Simulation summary

Formula  Symmetry  Theory  Plasma frequency [eV]  Square root of the mean-square Fermi velocity [×10⁵ m/s]  Figure of merit ρ0λ [×10⁻¹⁶ Ω m²]  Minimum plasma frequency [eV]  Largest intraband plasma frequency [eV]  Product of bulk resistivity and mean free path (ρ0λ) along the optimal axis [×10⁻¹⁶ Ω m²]
Mg3IrIn3Ge2  P-62m  r2SCAN meta-GGA  4.85  7.64  16.8  4.21  5.92  12.0
Ga2MgZn2  I4/mmm  r2SCAN meta-GGA  7.40  13.5  12.7  4.28  8.55  9.79
Ga6In5  C2/m  r2SCAN meta-GGA  6.56  9.67  11.9  6.01  7.49  9.74
In3Sc5Y  P6_3/mcm  r2SCAN meta-GGA  2.25  2.26  24.6  2.01  2.67  17.3